crystal & space group & case & theory & mean In 3d5/2 binding energy with a core hole [eV] & range of the In 3d5/2 binding energies over the sites [eV] \\
\hline
tetragonal In1 S3 Sc1 & I4$_{1}$/amd, tetragonal & element: In & r²SCAN, with a core hole & 443.80 & 0.46 \\